DFT results

LDA on r2SCAN+rVV10 geometries gives the 3-cation-layer free-standing (100) slab of C2/m θ-Al2O3 (clean slab, indexed to a 11.8 × 2.9 × 5.6 Å bulk cell) (remark: not checked against measurements) a surface energy σ (mean of both faces) of 1.28 J m-2, an energy relative to the bulk α (corundum, R-3c) phase of 561.6 meV per cation, an energy of the crystal that it was cut from relative to the bulk α (corundum, R-3c) phase of 127.8 meV per cation and a magnitude of the vacuum-level step across the film of 2.49 eV. LDA on r2SCAN+rVV10 geometries predicts that a free-standing HfO2 slab (parent phase: monoclinic P21/c, orientation: (011), cation layers: 8) (HCl adsorbed on both faces, 3 per 37 Å² on each) (remark: not checked against measurements) has a surface energy σ (mean of both faces, relative to the crystal and free HCl at 0 K) of -0.46 J m-2, an E_rel w.r.t. monoclinic P21/c bulk and HCl(g) at 0 K of -134.6 meV per cation and an energy of adsorption on the initially bare film, per HCl (negative when energetically favoured) of -1.780 eV. r2SCAN+rVV10 gives a free-standing (100) film of 8 cation layers cut from rock salt (Fm-3m) ZnO (bare) (remark: not checked against measurements) a surface energy σ (mean of both faces) of 1.08 J m-2, a total energy minus that of bulk wurtzite (B4, P63mc) of 301.3 meV per cation, an energy of the crystal that it was cut from relative to the bulk wurtzite (P63mc) phase of 148.0 meV per cation and a magnitude of the vacuum-level step across the film of 0.00 eV. PBEsol on r2SCAN+rVV10 geometries gives a free-standing fluorite (Fm-3m) CeO2(100) slab with 5 cation layers (adsorbate-free) (remark: not checked against measurements) a surface energy σ (mean of both faces) of 1.63 J m-2, an energy relative to the bulk cubic (fluorite, Fm-3m) phase of 599.0 meV per cation and a magnitude of the vacuum-level step across the film of 0.01 eV.